crystal, symmetry, case, theory, density of states within about 0.4 eV of the Fermi energy [states/eV per atom]
triclinic B6Nb7S, #2, close pair, DFT-HSE06, 0.304